hexagonal CsRbNiC$_{2}$ (P-6m2), at the lattice parameters of CsRbPtC$_{2}$ by HISS+SOC -> theoretical band gap 2.23 eV